DFT results

When V_O + 2 H near the a-Al2O3/a-In3GaZn2O8 interface (2.6 Å into the a-In3GaZn2O8 from interface 1) is calculated with HISS (remark: one site in one model; a metastable level in HSE06; the passivant doesn't stay bonded at the defect; includes a wider rearrangement of the stack; the same calculation in HSE06 missed its lab check), the transition level above valence band of amorphous In3GaZn2O8 (+3/+2) is 2.15 eV. When an O vacancy with added N near the interface of amorphous HfO2 on amorphous In3GaZn2O8 (0.5 Å into the amorphous In3GaZn2O8 from interface 1) is calculated with HISS (remark: one site in one model; a metastable level in HSE06; includes a wider rearrangement of the stack; the same calculation in HSE06 missed its lab check), the transition level above valence band of amorphous In3GaZn2O8 (+3/+2) is 1.94 eV and the transition level above valence band of amorphous In3GaZn2O8 (+2/+1) is 2.09 eV.